triclinic InGa2BNP3 (P1, No. 1); WC (remark: doubtful: it includes the strain energy of another functional's geometry); ΔH_mix relative to Ga3BNP3 (Cm) and In3BNP3 (Cm): 25.88 meV atom⁻¹